* an O vacancy in a stack of amorphous HfO2 between W(110) electrodes, 1.2 Å from the electrode's outer plane at interface 1, at a site bonded to 1 Hf + 3 W, 8.8×10¹³ per cm²: PBEsol (remark: one site in one model) number of electrons donated to the metal gate by the defect, Bader partitioning 0.96
* interstitial O in a stack of monoclinic HfO2(010) between Mo(110) electrodes with 5.6 more O per nm², N = 9.4×10¹³ cm⁻², 1.5 Å from the electrode's outermost plane at interface 2: r2SCAN (remark: one site in one model) number of electrons donated to the metal gate by the defect, Bader partitioning -0.92, minimum bond length at the O atom (O–Hf bond) 1.98 angstrom, QTAIM atomic charge of O -1.20 e
* V_O defect in a stack of m-HfO2(010) sandwiched between TiN(001) electrodes, with added O at an areal density of 3.7 nm⁻², within the monoclinic HfO2 layer, d = 4.7 Å from the electrode's outermost plane, interface 1, 3 Hf neighbours, 9.4×10¹³ cm^-2: r2SCAN (remark: one site in one model) number of electrons donated to the metal gate by the defect, Bader partitioning 1.08, smallest Hf-Hf separation across the vacancy 3.52 angstrom
* interstitial H in an amorphous Al2O3 stack with W(110) electrodes on both sides and 6.2 extra O per nm², N = 8.8×10¹³ cm⁻², 1.2 Å from the electrode's outermost plane at interface 1: LAK (remark: one site in one model; unstable Bader basins) number of electrons donated to the metal gate by the defect, Bader partitioning -0.47, QTAIM atomic charge of H -0.50 e
* H substituting for O in amorphous Al2O3 sandwiched between Ru(0001) electrodes, distance to the outermost electrode plane 1.1 Å, interface 1, neighbours: 2 Al, 1 Ru, sheet density 10.5×10¹³ cm⁻²: r2SCAN (remark: one site in one model; the defect moves or rebonds away from this site) number of electrons donated to the metal gate by the defect, Bader partitioning 0.91, minimum bond length at the H atom (H–Ru bond) 1.81 angstrom, QTAIM atomic charge of H -0.32 e
* an O vacancy in a stack of amorphous Al2O3 between Mo(110) electrodes with 6.2 more O per nm², 3.7 Å from the electrode's outer plane at interface 1, in the amorphous Al2O3, at a site bonded to 3 Al, 8.9×10¹³ per cm²: HSE06 (remark: one site in one model; unstable Bader basins) number of electrons donated to the metal gate by the defect, Bader partitioning 0.25
* F on O's site in a stack of monoclinic HfO2(001) between TaC(001) electrodes, 2.1 Å from the electrode's outer plane at interface 1, at a site bonded to 2 Hf + 1 Ta, 7.5×10¹³ per cm²: HSE06 (remark: one site in one model; only metastable here) number of electrons donated to the metal gate by the defect, Bader partitioning 0.33, QTAIM atomic charge of F -0.84 e
* W on Hf's site in a stack of orthorhombic Hf0.5Zr0.5O2 between W(001) electrodes, site 1.7 Å from the electrode's outer plane (interface 1), 6 O neighbours, 7.5×10¹³ /cm²: HSE06 (remark: one site in one model; the defect moves or rebonds away from this site; includes another atom's leaving its site) number of electrons donated to the metal gate by the defect, Bader partitioning -1.50, QTAIM atomic charge of W 0.14 e
* oxygen vacancy in TiN(001)/a-Ta2O5/TiN(001) stack with oxygen content raised by 5.2 atoms per nm², distance to the outermost electrode plane 1.9 Å, interface 2, neighbours: 1 Ta, 1 Ti, sheet density 8.6×10¹³ cm⁻²: LAK (remark: one site in one model; only metastable here) number of electrons donated to the metal gate by the defect, Bader partitioning 0.80
* O vacancy in a Ti3AlC(001)/amorphous HfO2/Ti3AlC(001) stack, 3.8 angstrom from the electrode's outer atomic plane at interface no. 1, inside non-crystalline HfO2, bonding partners 4 Hf, 7.2×10¹³ per square centimetre: r2SCAN (remark: one site in one model) number of electrons donated to the metal gate by the defect, Bader partitioning 0.01, smallest Hf-Hf separation across the vacancy 3.20 angstrom
* interstitial F in an amorphous SiO2 stack with Mo(110) electrodes on both sides and 1.8 extra O per nm², N = 8.9×10¹³ cm⁻², 1.7 Å from the electrode's outermost plane at interface 1: PBEsol (remark: one site in one model) number of electrons donated to the metal gate by the defect, Bader partitioning -0.65, QTAIM atomic charge of F -0.69 e
* interstitial Cl in a stack of orthorhombic Hf0.5Zr0.5O2 between TiN(111) electrodes with 5.6 more O per nm², N = 6.3×10¹³ cm⁻², 1.5 Å from the electrode's outermost plane at interface 1: r2SCAN (remark: one site in one model; the defect moves or rebonds away from this site) number of electrons donated to the metal gate by the defect, Bader partitioning 0.46, minimum bond length at the Cl atom (Cl–Ti bond) 2.45 angstrom, QTAIM atomic charge of Cl -0.82 e